compound, space group, case, functional, remark, "migration energy along c, referenced to the lowest-energy metastable state on the migration path [eV]"
hexagonal Al3Y, "P63/mmc, #194", Y_{i} defect, RPBE, the same calculation in r2SCAN missed its lab check on diffusion in compounds; a lower path may exist, 1.12